First-principles data

Crystal & Space group & Case & Method & Remark & Result \\
\hline
wurtzite gallium nitride & P6$_{3}$mc, no. 186 & Al$_\text{Ga}$-F$_\text{N}$ & r2SCAN & - & ε(+2/0) − E$_{v}$ 1.97 eV \\
CsSm(CO$_{3}$)$_{2}$ & C2/c, no. 15 & Sm$_\text{Cs}$ defect & HSE06 & further charges may be stable; 4f levels left out & ε(+2/0) − E$_{v}$ 3.88 eV; E$_{c}$ − ε(+2/0) 2.17 eV \\